fcc Ca in Fm-3m, -4.5% biaxial strain in the (001) plane, other dimensions held | GGA-PBEsol | DOS near EF (about ±0.2 eV) 1.209 states/eV per atom | Fermi velocity averaged over the Fermi surface 3.219 10⁵ m/s | orientationally averaged unscreened plasma frequency 3.371 eV | Drude plasma frequency for light polarized in the basal plane 3.423 eV | Drude plasma frequency for light polarized along c 3.265 eV | directionally averaged resistivity–mean free path product 13.19 10⁻¹⁶ Ω m²
ReW3 in P42/mmc, No. 131 | r²SCAN | DOS near EF (about ±0.2 eV) 0.725 states/eV per atom | polycrystalline shear modulus in the Voigt-Reuss-Hill approximation 139.8 GPa | Young's modulus (Voigt–Reuss–Hill average) 367.3 GPa | C11 602.1 GPa | C12 192.2 GPa | C13 189.6 GPa
CuAl2 in P-3m1, No. 164 | rVV10 | DOS near EF (about ±0.2 eV) 0.274 states/eV per atom | Fermi velocity averaged over the Fermi surface 9.632 10⁵ m/s
rhombohedral antimony, at 1 GPa | PBEsol+D3 (remark: doubtful) | DOS near EF (about ±0.2 eV) 0.096 states/eV per atom
Pt7Li in Fm-3m, on the lattice of Pt7Cu | LDA | DOS near EF (about ±0.2 eV) 1.069 states/eV per atom
AuIn2Sn in P-6m2 | r²SCAN | DOS near EF (about ±0.2 eV) 0.435 states/eV per atom | orientationally averaged unscreened plasma frequency 8.315 eV | Drude plasma frequency for light polarized in the basal plane 8.172 eV | Drude plasma frequency for light polarized along c 8.594 eV | directionally averaged resistivity–mean free path product 9.278 10⁻¹⁶ Ω m² | (ρλ)_ab 9.781 10⁻¹⁶ Ω m²
fluorite-type Sn2Pt, +3% uniaxial strain along [111], other dimensions held | GGA-PBEsol | DOS near EF (about ±0.2 eV) 0.362 states/eV per atom | Fermi velocity averaged over the Fermi surface 8.665 10⁵ m/s | orientationally averaged unscreened plasma frequency 5.890 eV | Drude plasma frequency for light polarized in the basal plane 5.852 eV | Drude plasma frequency for light polarized along c 5.965 eV | directionally averaged resistivity–mean free path product 13.66 10⁻¹⁶ Ω m²
Heusler InAu2Ti | LDA | DOS near EF (about ±0.2 eV) 0.593 states/eV per atom | Fermi velocity averaged over the Fermi surface 3.964 10⁵ m/s